Task: estimate the DFT-PBE result for Na1 O9 Sb3 (space group P6/mmm) (+2% (0001) biaxial strain).
Answer: cell parameter a 7.656 Å, c lattice constant 3.958 Å, crystallographic density Dx 4.399 g/cm^3, nearest-neighbor distance averaged over all atoms 2.051 Å, shortest Na–X distance (X in the first shell) 2.665 Å and distance from Na to its farthest first-shell neighbor 2.665 Å

Task: estimate the DFT-r2SCAN result for La2 Na2 O10 Si3 (space group I4/mmm).
Answer: average electron effective mass 1.24 m_0

Q: What does DFT-r2SCAN give for InGaTe2 (space group R-3m)?
A: The electronic density of states near the Fermi level (within about 0.2 eV) is 0.413 states/eV per atom and the ⟨vF⟩ is 9.248 10⁵ m/s.

Q: What does PET-OMat-S+D3(BJ) (machine-learned potential) give for S2 Sb6 Se3 Te4 (space group Cm)?
A: The VRH shear modulus G is 16.78 GPa and the polycrystalline Young's modulus (Hill) is 42.73 GPa.